Relaxed structures from a DFT study of a Mo vacancy near the interface of amorphous SiO2 on monolayer MoS2

They can include metastable forms and reference structures, such as a clean host or a free molecule. Learned potentials proposed many of the starting structures, and made any amorphous part.

A periodic cell (H8Mo15O86S32Si41, charge +4), relaxed in r2SCAN+rVV10:
182
Lattice="12.6898 0 0 0 10.9897 0 0 0 22.2049" pbc="T T T"
S 11.903 2.764 1.512
S 10.222 5.55 1.55
S 0.691 5.573 1.537
S 0.818 0.003 1.56
S 3.988 0.028 1.632
S 10.285 0.035 1.566
S 7.118 0.061 1.645
S 8.686 2.78 1.6
S 2.412 8.27 1.642
S 5.589 8.321 1.645
S 8.693 8.293 1.586
S 11.875 8.283 1.553
S 5.532 2.822 1.703
S 7.086 5.526 1.657
S 3.999 5.623 1.714
S 2.429 3.094 2.175
Mo 11.88 4.67 3.01
Mo 0.682 1.763 3.133
Mo 10.306 1.884 3.114
Mo 10.285 7.375 3.118
Mo 11.885 10.109 3.114
Mo 4.086 1.755 3.245
Mo 7.152 1.881 3.216
Mo 8.735 4.6 3.163
Mo 0.746 7.394 3.151
Mo 4.032 7.39 3.193
Mo 7.168 7.369 3.185
Mo 2.386 10.134 3.184
Mo 5.557 10.122 3.223
Mo 8.726 10.115 3.155
Mo 5.581 4.667 3.326
S 2.338 3.055 4.27
S 11.908 2.831 4.629
S 0.767 5.618 4.626
S 0.758 0.02 4.723
S 10.314 0.05 4.663
S 8.775 2.782 4.735
S 10.366 5.539 4.666
S 2.366 8.267 4.72
S 8.755 8.29 4.711
S 11.854 8.308 4.681
S 7.174 0.033 4.757
S 5.567 2.765 4.837
S 4.085 5.559 4.803
S 7.248 5.554 4.77
S 5.599 8.284 4.771
S 3.959 10.986 4.812
O 11.188 1.46 7.029
O 4.522 9.402 7.4
H 10.805 0.687 7.462
O 11.029 4.045 7.613
H 10.178 8.261 7.646
O 9.59 9.036 7.557
H 4.17 8.553 7.688
O 0.683 2.781 7.853
O 11.172 6.723 7.862
O 7.123 9.787 7.883
Si 11.742 2.645 8.012
H 12.052 7.07 8.05
Si 5.617 10.053 8.437
O 5.279 0.638 8.544
Si 8.367 9.046 8.639
Si 10.879 5.303 8.654
O 3.127 2.138 8.774
O 7.99 7.546 9.091
Si 1.582 2.338 9.163
O 9.353 5.321 9.16
Si 4.583 1.802 9.432
O 5.545 3.088 9.38
O 6.647 5.369 9.448
O 11.411 2.263 9.556
O 0.926 0.917 9.665
O 12.034 5.117 9.755
Si 8.052 6.093 9.776
O 5.555 9.33 9.866
O 8.75 9.871 9.96
Si 5.567 4.459 10.239
O 4.078 5.071 10.216
O 1.345 3.446 10.331
O 11.191 10.762 10.314
Si 12.156 1.068 10.392
O 1.688 6.042 10.403
O 3.768 7.598 10.589
Si 0.629 4.855 10.704
O 4.426 1.468 11.004
Si 3.185 6.162 11.001
Si 9.69 10.7 10.95
O 9.106 1.23 11.067
Si 4.546 8.908 11.054
O 3.453 10.078 11.275
O 8.16 6.042 11.387
O 5.91 4.307 11.821
O 12.453 1.458 11.931
O 10.604 5.928 11.986
Si 3.75 0.466 12.082
O 9.162 3.632 12.165
Si 8.625 2.115 12.337
O 0.233 4.967 12.282
O 6.998 2.103 12.431
Si 9.182 5.253 12.356
O 5.448 8.701 12.381
O 9.702 10.047 12.439
O 0.742 10.06 12.458
O 2.376 1.129 12.6
O 3.178 5.96 12.613
O 12.553 7.583 12.723
Si 0.846 0.651 12.832
Si 11.928 6.106 12.905
Si 6.073 3.282 13.054
O 4.796 0.083 13.266
Si 0.717 8.759 13.419
Si 5.779 9.803 13.536
O 7.312 10.282 13.505
O 2.244 8.221 13.634
O 9.089 1.276 13.668
O 4.667 2.788 13.69
Si 8.872 10.637 13.719
O 8.912 5.556 13.914
Si 2.805 6.737 13.988
O 6.896 3.909 14.314
O 0.456 0.871 14.377
O 11.45 5.964 14.45
O 1.615 6.006 14.843
O 0.089 9.266 14.841
O 4.153 6.824 14.895
O 5.501 9.132 14.966
Si 9.95 6.001 15.073
O 9.417 10.021 15.094
Si 4.082 2.854 15.208
O 2.842 3.852 15.248
Si 0.299 10.724 15.522
O 9.354 7.425 15.551
O 3.601 1.403 15.725
Si 4.815 7.956 15.836
Si 6.794 3.68 15.918
Si 1.803 4.849 15.965
O 5.221 3.431 16.225
Si 9.272 8.885 16.229
O 9.964 4.969 16.32
O 7.612 2.339 16.373
O 0.519 3.952 16.442
O 1.656 10.712 16.396
O 11.785 0.199 16.459
O 3.656 8.649 16.738
O 7.404 4.905 16.793
Si 2.687 0.84 16.935
O 5.949 7.397 16.874
O 7.884 9.15 17.05
O 10.545 8.912 17.22
O 2.402 5.513 17.332
O 9.623 1.084 17.546
Si 8.878 4.88 17.517
O 1.892 2.046 17.661
Si 11.188 0.829 17.808
Si 8.377 2.067 17.791
Si 0.619 3.05 17.812
Si 6.698 8.421 17.909
O 3.634 0.072 17.996
Si 3.871 9.461 18.122
O 11.982 2.199 18.167
O 8.96 3.487 18.338
O 9.192 6.093 18.519
O 5.468 9.336 18.511
H 6.751 0.776 18.666
O 0.015 8.528 18.735
Si 11.176 9.085 18.689
O 7.355 1.486 18.906
Si 2.102 5.266 18.917
O 0.973 4.084 19.019
O 11.289 10.692 18.998
O 2.742 8.889 19.144
H 4.106 4.345 19.22
O 7.45 7.834 19.221
Si 8.912 7.241 19.617
Si 1.35 8.185 19.61
O 3.462 4.866 19.707
O 1.537 6.588 19.654
O 10.142 8.312 19.696
O 8.816 6.606 21.123
O 1.046 8.69 21.147
H 8.205 5.864 21.169
H 0.772 9.612 21.181

A periodic cell (H8Mo15O86S32Si41, charge +4), relaxed in r2SCAN+rVV10:
182
Lattice="12.6898 0 0 0 10.9897 0 0 0 22.2049" pbc="T T T"
S 11.968 2.772 1.536
S 10.36 5.532 1.549
S 0.873 10.972 1.547
S 4.029 0.039 1.567
S 10.383 0.027 1.558
S 7.201 0.058 1.587
S 2.406 2.768 1.588
S 5.591 2.82 1.605
S 8.782 2.774 1.575
S 0.888 5.478 1.613
S 7.231 5.533 1.603
S 2.489 8.228 1.591
S 11.978 8.25 1.553
S 5.652 8.302 1.6
S 8.814 8.289 1.571
S 4.04 5.531 1.717
Mo 0.867 1.821 3.092
Mo 4.001 1.868 3.133
Mo 10.388 1.858 3.12
Mo 8.82 4.594 3.144
Mo 11.953 4.624 3.091
Mo 0.868 7.344 3.118
Mo 7.251 7.37 3.14
Mo 10.395 7.356 3.124
Mo 2.458 10.091 3.129
Mo 8.806 10.111 3.13
Mo 11.974 10.094 3.113
Mo 7.2 1.882 3.15
Mo 5.644 4.661 3.185
Mo 4.105 7.372 3.185
Mo 5.625 10.139 3.152
S 11.994 2.792 4.636
S 2.426 2.85 4.593
S 0.943 5.478 4.57
S 0.871 0.026 4.681
S 7.219 0.048 4.696
S 10.394 0.025 4.661
S 4.01 0.054 4.696
S 5.591 2.802 4.708
S 8.815 2.764 4.698
S 10.41 5.53 4.685
S 7.271 5.55 4.718
S 2.459 8.261 4.703
S 5.69 8.313 4.709
S 8.824 8.282 4.683
S 11.981 8.264 4.681
S 4.216 5.654 4.823
O 11.142 1.444 7.044
O 4.522 9.429 7.318
H 10.76 0.672 7.48
O 10.998 4.029 7.62
H 4.113 8.607 7.605
O 9.568 9.032 7.568
H 10.154 8.257 7.656
O 0.646 2.762 7.87
O 11.158 6.704 7.873
O 7.103 9.787 7.878
Si 11.706 2.626 8.024
H 12.023 7.063 8.1
Si 5.587 10.046 8.408
O 5.257 0.628 8.567
Si 8.338 9.04 8.643
Si 10.849 5.285 8.663
O 3.094 2.115 8.795
O 7.962 7.539 9.091
Si 1.548 2.315 9.175
O 9.321 5.311 9.162
Si 4.557 1.794 9.446
O 5.51 3.086 9.384
O 6.615 5.364 9.457
O 11.375 2.245 9.569
O 0.89 0.894 9.674
O 11.996 5.09 9.771
Si 8.021 6.087 9.778
O 5.484 9.272 9.807
O 8.709 9.862 9.971
Si 5.536 4.454 10.247
O 4.048 5.069 10.231
O 1.309 3.419 10.348
O 11.154 10.744 10.32
Si 12.121 1.048 10.401
O 1.649 6.015 10.418
O 3.699 7.592 10.626
Si 0.591 4.827 10.72
O 4.411 1.472 11.023
Si 3.143 6.144 11.022
Si 4.508 8.899 11.037
Si 9.654 10.688 10.958
O 9.074 1.22 11.076
O 3.434 10.086 11.26
O 8.134 6.037 11.39
O 5.882 4.296 11.829
O 12.419 1.434 11.941
O 10.576 5.924 11.995
Si 3.727 0.462 12.087
O 9.134 3.625 12.17
Si 8.598 2.108 12.346
O 0.195 4.943 12.297
O 5.44 8.71 12.347
O 6.972 2.095 12.446
Si 9.153 5.247 12.36
O 9.673 10.036 12.447
O 0.724 10.042 12.468
O 2.348 1.12 12.599
O 3.136 5.931 12.632
O 12.535 7.565 12.736
Si 0.821 0.634 12.838
Si 11.899 6.093 12.916
Si 6.042 3.274 13.064
O 4.761 0.067 13.277
Si 0.698 8.743 13.431
Si 5.757 9.791 13.524
O 7.285 10.285 13.504
O 2.224 8.205 13.648
O 9.067 1.269 13.677
O 4.636 2.777 13.701
Si 8.846 10.63 13.726
O 8.88 5.55 13.917
Si 2.777 6.718 14.005
O 6.863 3.903 14.325
O 0.439 0.855 14.385
O 11.418 5.954 14.46
O 1.585 5.998 14.869
O 4.129 6.8 14.906
O 5.492 9.094 14.944
O 0.066 9.253 14.851
Si 9.917 5.989 15.08
O 9.385 10.008 15.1
Si 4.052 2.841 15.22
O 2.819 3.847 15.268
Si 0.272 10.712 15.531
O 9.322 7.412 15.563
O 3.563 1.391 15.732
Si 4.798 7.939 15.834
Si 6.765 3.666 15.928
Si 1.777 4.84 15.988
O 5.194 3.408 16.238
Si 9.245 8.873 16.237
O 9.929 4.951 16.32
O 7.59 2.327 16.379
O 1.62 10.702 16.419
O 11.75 0.194 16.456
O 0.494 3.94 16.46
O 3.645 8.652 16.726
O 7.372 4.891 16.806
Si 2.657 0.829 16.949
O 5.928 7.385 16.879
O 7.861 9.139 17.063
O 10.522 8.9 17.224
O 2.374 5.5 17.358
Si 8.849 4.865 17.522
O 9.594 1.068 17.56
O 1.869 2.036 17.681
Si 11.161 0.816 17.813
Si 8.35 2.054 17.799
Si 0.593 3.037 17.829
Si 6.674 8.406 17.918
O 3.611 0.061 18.004
Si 3.85 9.449 18.119
O 11.955 2.184 18.176
O 8.933 3.474 18.347
O 9.169 6.08 18.521
O 5.444 9.32 18.52
H 6.72 0.766 18.674
O 12.679 8.508 18.742
Si 11.154 9.071 18.693
O 7.323 1.477 18.912
Si 2.07 5.251 18.942
O 0.941 4.07 19.039
O 11.271 10.678 19
O 2.719 8.864 19.132
O 7.426 7.816 19.231
H 4.061 4.306 19.27
Si 8.891 7.225 19.621
Si 1.328 8.172 19.613
O 3.427 4.854 19.74
O 1.505 6.574 19.68
O 10.115 8.302 19.7
O 8.812 6.578 21.123
O 1.041 8.697 21.149
H 8.261 5.79 21.151
H 0.842 9.638 21.182

A periodic cell (H8Mo15O86S32Si41, charge -2, net moment 2 μB), relaxed in r2SCAN+rVV10:
182
Lattice="12.6898 0 0 0 10.9897 0 0 0 22.2049" pbc="T T T"
S 0.378 0.043 1.523
S 3.536 0.039 1.511
S 5.139 2.841 1.538
S 8.31 2.841 1.547
S 3.628 5.591 1.518
S 6.758 5.599 1.531
S 5.15 8.328 1.54
S 8.314 8.36 1.549
S 6.721 0.093 1.551
S 9.894 0.094 1.566
S 11.479 2.869 1.575
S 9.885 5.604 1.593
S 1.947 8.271 1.629
S 11.464 8.325 1.583
S 0.336 5.585 1.674
S 1.964 3.162 2.033
Mo 0.299 1.801 3.106
Mo 3.629 1.805 3.092
Mo 6.726 1.931 3.102
Mo 9.884 1.936 3.112
Mo 5.175 4.703 3.082
Mo 8.296 4.675 3.11
Mo 3.588 7.388 3.107
Mo 6.745 7.422 3.094
Mo 9.863 7.442 3.136
Mo 1.962 10.153 3.124
Mo 5.132 10.154 3.098
Mo 8.297 10.171 3.115
Mo 11.48 10.156 3.122
Mo 11.436 4.713 3.161
Mo 0.322 7.409 3.177
S 1.958 3.234 4.073
S 5.129 2.855 4.646
S 3.607 5.583 4.62
S 5.157 8.325 4.637
S 0.388 0.058 4.711
S 3.549 0.061 4.695
S 6.705 0.1 4.659
S 9.884 0.099 4.659
S 8.297 2.839 4.671
S 11.486 2.842 4.663
S 6.732 5.598 4.66
S 9.826 5.605 4.689
S 1.98 8.29 4.673
S 8.28 8.352 4.68
S 11.437 8.361 4.7
S 0.231 5.642 4.797
H 10.939 1.01 6.533
H 4.857 8.927 6.695
H 11.722 6.402 6.771
O 11.128 1.189 7.462
H 10.297 8.138 7.544
O 11.213 6.561 7.596
O 9.748 8.939 7.613
O 4.665 9.293 7.575
O 11.049 3.907 7.702
O 0.721 2.665 7.873
O 7.296 9.818 7.968
Si 11.775 2.517 8.069
Si 5.77 10.037 8.46
O 5.393 0.62 8.607
Si 10.983 5.278 8.557
Si 8.536 9.022 8.649
O 3.232 2.148 8.794
Si 1.677 2.332 9.148
O 9.514 5.385 9.236
O 8.043 7.564 9.171
Si 4.68 1.784 9.439
O 5.658 3.062 9.44
O 6.786 5.327 9.482
O 11.582 2.296 9.695
O 12.155 5.21 9.686
O 1.1 0.932 9.795
Si 8.171 6.101 9.79
O 5.724 9.422 9.964
O 8.946 9.817 10.001
O 1.472 3.51 10.269
Si 5.692 4.441 10.263
O 4.201 5.053 10.256
O 1.83 6.096 10.411
O 11.383 10.753 10.448
Si 12.311 1.083 10.474
Si 0.739 4.912 10.615
O 3.973 7.576 10.68
O 4.499 1.456 11.022
Si 3.32 6.16 11.018
Si 9.851 10.679 10.974
O 9.248 1.206 11.086
Si 4.717 8.917 11.092
O 8.245 6.038 11.417
O 3.574 10.036 11.37
O 6.023 4.311 11.859
O 12.607 1.476 12.027
O 10.703 5.95 11.968
Si 3.881 0.452 12.114
O 9.29 3.629 12.17
O 0.345 4.995 12.213
Si 8.758 2.105 12.336
Si 9.293 5.254 12.348
O 7.133 2.087 12.402
O 5.61 8.704 12.439
O 9.824 10.042 12.48
O 0.89 10.058 12.518
O 3.271 5.929 12.639
O 2.526 1.109 12.694
O 12.666 7.599 12.72
Si 0.992 0.65 12.899
Si 12.041 6.112 12.852
Si 6.227 3.257 13.055
O 4.949 0.095 13.289
Si 0.838 8.744 13.451
Si 5.922 9.818 13.578
O 7.452 10.301 13.589
O 9.24 1.297 13.68
O 4.827 2.76 13.71
O 2.349 8.18 13.688
Si 9.019 10.664 13.751
O 9.045 5.565 13.908
Si 2.936 6.7 14.021
O 7.065 3.864 14.315
O 0.592 0.847 14.444
O 11.591 5.959 14.408
O 1.79 5.968 14.932
O 4.314 6.815 14.88
O 0.205 9.24 14.876
Si 10.094 6.014 15.047
O 5.606 9.15 15.006
O 9.58 10.056 15.124
Si 4.255 2.818 15.232
O 2.998 3.796 15.254
O 9.529 7.454 15.517
Si 0.461 10.687 15.577
O 3.788 1.364 15.751
Si 6.966 3.649 15.922
Si 4.957 7.936 15.851
Si 2.003 4.79 16.034
O 5.394 3.412 16.226
Si 9.416 8.896 16.237
O 10.128 4.969 16.276
O 7.791 2.322 16.388
O 1.861 10.638 16.373
O 11.99 0.177 16.544
O 0.701 3.923 16.509
O 7.581 4.891 16.768
O 3.789 8.573 16.771
Si 2.867 0.776 16.944
O 6.112 7.363 16.851
O 7.994 9.143 17.003
O 10.649 8.94 17.254
O 2.657 5.398 17.392
O 9.807 1.091 17.548
Si 9.056 4.887 17.493
O 2.037 1.959 17.656
Si 8.561 2.072 17.809
Si 11.352 0.807 17.88
Si 0.808 3.002 17.873
Si 6.853 8.382 17.904
O 3.805 0.004 18
O 12.152 2.18 18.222
Si 4.005 9.391 18.161
O 9.168 3.498 18.306
O 9.385 6.131 18.434
O 5.608 9.263 18.515
O 0.16 8.523 18.607
Si 11.324 9.07 18.718
H 6.91 0.843 18.765
O 7.566 1.518 18.946
Si 2.29 5.236 18.986
O 1.203 4.011 19.072
O 11.415 10.671 19.051
O 7.636 7.813 19.183
O 2.874 8.829 19.163
O 1.602 6.571 19.553
Si 9.073 7.186 19.633
Si 1.427 8.178 19.589
O 10.318 8.25 19.7
O 3.661 4.9 19.758
H 3.734 5.063 20.706
O 8.805 6.464 21.021
O 0.943 8.758 20.995
H 9.453 6.272 21.715
H 1.403 8.581 21.837

A periodic cell (H8Mo15O86S32Si41, charge -3, net moment 1 μB), relaxed in r2SCAN+rVV10:
182
Lattice="12.6898 0 0 0 10.9897 0 0 0 22.2049" pbc="T T T"
S 0.4 0.191 1.53
S 3.582 0.163 1.526
S 6.751 0.23 1.517
S 9.917 0.265 1.533
S 2.023 2.864 1.494
S 5.17 2.948 1.501
S 8.354 3.004 1.533
S 6.726 5.727 1.5
S 5.146 8.438 1.5
S 8.309 8.488 1.541
S 11.568 3.045 1.572
S 9.905 5.765 1.582
S 1.94 8.435 1.593
S 11.468 8.49 1.569
S 0.365 5.767 1.678
S 3.215 5.499 2.063
Mo 0.464 2.015 3.069
Mo 3.62 1.996 3.059
Mo 6.758 2.059 3.075
Mo 9.942 2.099 3.085
Mo 5.239 4.746 3.08
Mo 8.3 4.841 3.094
Mo 6.719 7.541 3.083
Mo 3.575 7.636 3.109
Mo 9.875 7.597 3.124
Mo 1.982 10.276 3.104
Mo 5.182 10.266 3.074
Mo 8.319 10.324 3.087
Mo 11.48 10.321 3.098
Mo 11.467 4.886 3.154
Mo 0.334 7.612 3.169
S 3.195 5.501 4.105
S 3.6 0.195 4.631
S 6.74 0.238 4.638
S 9.903 0.272 4.633
S 2.024 2.909 4.578
S 5.16 2.941 4.64
S 8.341 2.994 4.634
S 11.578 2.994 4.624
S 8.277 8.498 4.649
S 0.406 0.22 4.65
S 6.71 5.725 4.674
S 9.839 5.761 4.678
S 1.97 8.473 4.694
S 5.163 8.455 4.655
S 11.436 8.538 4.689
S 0.251 5.828 4.803
H 10.931 0.987 6.5
H 11.758 6.389 6.723
H 4.859 8.969 6.673
O 11.132 1.161 7.432
H 10.314 8.093 7.533
O 11.263 6.536 7.573
O 4.725 9.173 7.621
O 11.045 3.875 7.704
O 9.779 8.897 7.666
O 0.716 2.641 7.888
Si 11.773 2.482 8.049
O 7.334 9.821 8.02
Si 11.005 5.261 8.527
Si 5.792 9.991 8.477
O 5.382 0.568 8.603
Si 8.549 8.97 8.672
O 3.234 2.114 8.812
Si 1.675 2.293 9.144
O 9.534 5.381 9.214
O 7.998 7.515 9.15
Si 4.677 1.725 9.446
O 5.67 2.991 9.477
O 6.798 5.249 9.485
O 11.568 2.243 9.681
O 12.163 5.18 9.679
O 1.1 0.89 9.793
Si 8.172 6.056 9.764
O 5.736 9.402 9.996
O 8.966 9.703 10.065
O 1.472 3.463 10.28
Si 5.709 4.376 10.286
O 4.217 4.987 10.282
O 1.845 6.047 10.408
Si 12.307 1.041 10.46
O 11.39 10.7 10.457
Si 0.743 4.87 10.604
O 3.996 7.514 10.661
O 4.492 1.377 11.027
Si 3.333 6.107 11.018
Si 9.867 10.605 11
O 9.243 1.127 11.098
Si 4.722 8.859 11.095
O 8.247 5.994 11.394
O 3.561 9.957 11.388
O 6.042 4.254 11.887
O 12.603 1.432 12.018
O 10.697 5.877 11.954
Si 3.873 0.379 12.12
O 9.264 3.566 12.155
O 0.35 4.957 12.206
Si 8.744 2.037 12.334
Si 9.28 5.193 12.324
O 7.118 2.009 12.392
O 5.599 8.629 12.45
O 0.873 10.007 12.514
O 9.86 9.996 12.521
O 3.275 5.896 12.642
O 2.521 1.043 12.7
O 12.643 7.553 12.715
Si 12.031 6.059 12.84
Si 0.981 0.599 12.891
Si 6.225 3.177 13.069
O 4.943 0.022 13.298
Si 0.815 8.696 13.449
Si 5.923 9.748 13.58
O 7.453 10.236 13.561
O 9.219 1.247 13.693
O 4.815 2.693 13.713
O 2.324 8.131 13.697
Si 9.013 10.611 13.768
O 9.02 5.509 13.881
Si 2.925 6.655 14.026
O 7.077 3.733 14.345
O 0.577 0.799 14.436
O 11.571 5.907 14.393
O 1.774 5.909 14.92
O 4.297 6.772 14.894
O 0.176 9.197 14.87
Si 10.068 5.964 15.02
O 5.631 9.081 15.012
Si 4.231 2.742 15.233
O 9.535 10.011 15.158
O 2.996 3.75 15.254
O 9.507 7.406 15.484
Si 0.411 10.647 15.572
O 3.728 1.294 15.736
Si 4.952 7.887 15.867
Si 6.95 3.54 15.954
Si 1.982 4.731 16.025
O 5.374 3.311 16.235
O 10.098 4.911 16.241
Si 9.393 8.826 16.252
O 1.78 10.607 16.418
O 11.897 0.14 16.49
O 7.772 2.232 16.47
O 0.68 3.851 16.481
O 7.553 4.806 16.772
O 3.777 8.547 16.759
O 6.089 7.303 16.878
Si 2.829 0.725 16.959
O 7.984 9.051 17.037
O 10.648 8.854 17.244
O 2.609 5.353 17.387
Si 9.04 4.847 17.47
O 9.769 1.008 17.675
O 2.033 1.933 17.67
Si 11.335 0.722 17.884
Si 8.554 2.036 17.889
Si 0.775 2.945 17.859
Si 6.828 8.321 17.947
O 3.77 10.939 18.002
O 12.135 2.098 18.198
Si 3.982 9.34 18.17
O 9.203 3.475 18.305
O 9.343 6.133 18.355
O 5.57 9.182 18.543
O 0.142 8.362 18.594
Si 11.328 8.964 18.712
O 7.476 1.5 18.955
Si 2.259 5.144 18.981
O 11.474 10.566 19.025
O 1.113 3.976 19.052
O 7.606 7.752 19.231
O 2.841 8.768 19.15
O 1.662 6.493 19.604
Si 9.058 7.112 19.631
Si 1.416 8.092 19.602
O 3.633 4.686 19.684
O 10.29 8.192 19.697
H 7.658 1.482 19.898
H 3.635 4.416 20.607
O 8.872 6.249 20.94
O 0.892 8.703 20.972
H 9.381 6.238 21.773
H 1.341 8.621 21.841

A periodic cell (H8Mo15O86S32Si41, charge +2, net moment 2 μB), relaxed in HSE06+D3(BJ):
182
Lattice="12.6898 0 0 0 10.9897 0 0 0 22.2049" pbc="T T T"
S 7.271 0.008 1.539
S 10.438 0.003 1.522
S 8.855 2.736 1.533
S 12.053 2.749 1.531
S 7.287 5.494 1.544
S 10.419 5.508 1.516
S 5.716 8.249 1.538
S 11.996 8.248 1.518
S 8.859 8.261 1.524
S 0.936 10.946 1.529
S 4.101 10.948 1.533
S 2.516 2.715 1.598
S 5.667 2.754 1.564
S 0.895 5.518 1.552
S 4.129 5.501 1.603
S 2.533 8.195 1.552
Mo 0.945 1.772 3.073
Mo 4.087 1.767 3.088
Mo 7.273 1.833 3.086
Mo 10.451 1.831 3.068
Mo 5.72 4.607 3.105
Mo 8.869 4.564 3.075
Mo 11.998 4.616 3.054
Mo 0.877 7.334 3.061
Mo 4.16 7.321 3.094
Mo 7.297 7.332 3.071
Mo 10.429 7.332 3.066
Mo 2.519 10.038 3.08
Mo 5.698 10.074 3.086
Mo 8.858 10.076 3.072
Mo 12.018 10.069 3.066
S 0.91 5.499 4.542
S 7.283 0.003 4.625
S 2.513 2.694 4.585
S 5.672 2.741 4.626
S 8.873 2.736 4.623
S 12.055 2.764 4.58
S 4.143 5.5 4.606
S 7.316 5.508 4.63
S 10.432 5.506 4.612
S 2.51 8.199 4.613
S 5.735 8.246 4.626
S 12 8.249 4.615
S 8.862 8.25 4.615
S 0.924 10.949 4.623
S 4.097 10.95 4.631
S 10.438 10.989 4.601
O 11.096 1.479 7.055
O 4.514 9.487 7.307
H 10.688 0.712 7.464
H 4.21 8.6 7.502
O 9.528 9.04 7.625
O 10.959 4.048 7.661
H 10.109 8.265 7.692
O 0.602 2.781 7.888
O 11.122 6.722 7.872
O 7.082 9.834 7.938
Si 11.664 2.641 8.037
H 12.015 7.044 8.008
Si 5.553 10.089 8.416
O 5.211 0.665 8.587
Si 10.818 5.317 8.675
Si 8.305 9.064 8.69
O 3.051 2.152 8.824
O 7.899 7.569 9.143
Si 1.503 2.344 9.188
O 9.295 5.365 9.18
O 5.466 3.107 9.438
Si 4.51 1.819 9.474
O 6.595 5.364 9.498
O 11.346 2.259 9.585
O 0.856 0.922 9.691
O 11.97 5.143 9.781
Si 7.988 6.112 9.809
O 5.415 9.302 9.802
O 8.684 9.874 10.021
Si 5.511 4.472 10.302
O 4.031 5.102 10.268
Si 12.09 1.07 10.419
O 1.261 3.453 10.355
O 1.633 6.037 10.429
O 11.124 10.768 10.356
Si 0.559 4.865 10.728
O 3.681 7.609 10.679
O 4.357 1.471 11.037
Si 9.625 10.713 10.997
O 9.049 1.241 11.106
Si 3.117 6.164 11.054
Si 4.482 8.927 11.054
O 3.394 10.089 11.304
O 8.106 6.051 11.416
O 5.838 4.33 11.883
O 12.402 1.449 11.956
O 10.541 5.949 12.007
Si 3.692 0.471 12.113
O 9.117 3.647 12.194
O 0.166 4.989 12.301
O 5.453 8.76 12.335
O 6.953 2.131 12.45
Si 8.572 2.132 12.377
Si 9.128 5.265 12.384
O 0.698 10.057 12.503
O 9.646 10.064 12.482
O 2.317 1.127 12.628
O 3.084 5.947 12.66
O 12.482 7.602 12.762
Si 0.792 0.651 12.862
Si 11.858 6.123 12.921
Si 6.038 3.292 13.101
O 4.73 0.081 13.292
Si 0.654 8.763 13.467
Si 5.748 9.827 13.527
O 7.265 10.337 13.53
O 9.064 1.304 13.696
O 4.637 2.794 13.746
O 2.165 8.2 13.691
Si 8.825 10.678 13.754
O 8.857 5.581 13.931
Si 2.737 6.723 14.039
O 0.397 0.878 14.399
O 6.86 3.907 14.362
O 11.39 5.978 14.463
O 1.573 5.991 14.918
O 4.105 6.825 14.907
O 5.479 9.101 14.929
O 0.037 9.287 14.883
Si 9.89 6.025 15.085
O 9.354 10.049 15.127
Si 4.063 2.857 15.265
O 2.835 3.867 15.314
O 9.317 7.454 15.558
Si 0.252 10.748 15.556
O 3.564 1.411 15.768
Si 4.786 7.96 15.825
Si 6.771 3.666 15.96
Si 1.78 4.833 16.033
Si 9.228 8.901 16.248
O 5.206 3.408 16.28
O 9.916 4.991 16.324
O 7.616 2.35 16.418
O 1.611 10.734 16.419
O 11.746 0.233 16.491
O 0.504 3.933 16.51
O 3.637 8.673 16.715
O 7.368 4.901 16.833
O 5.91 7.402 16.869
Si 2.655 0.839 16.968
O 7.837 9.148 17.069
O 10.492 8.936 17.244
O 2.364 5.504 17.4
Si 8.848 4.891 17.53
O 9.602 1.097 17.631
O 1.876 2.033 17.726
Si 8.362 2.09 17.841
Si 11.163 0.828 17.86
Si 0.607 3.036 17.878
Si 6.653 8.412 17.917
O 3.596 0.055 18.02
Si 3.828 9.447 18.119
O 11.973 2.185 18.232
O 8.958 3.512 18.365
O 9.164 6.111 18.519
O 5.417 9.307 18.527
H 6.703 0.863 18.724
O 12.65 8.484 18.744
Si 11.139 9.081 18.706
O 7.335 1.542 18.965
Si 2.066 5.261 18.984
O 11.287 10.678 19.029
O 0.959 4.065 19.086
O 2.691 8.851 19.111
O 7.406 7.821 19.225
H 4.049 4.316 19.314
Si 8.873 7.241 19.624
Si 1.302 8.175 19.615
O 1.483 6.58 19.705
O 10.093 8.317 19.706
O 3.436 4.894 19.77
O 8.785 6.597 21.116
O 1.033 8.726 21.134
H 8.153 5.88 21.188
H 0.888 9.672 21.179
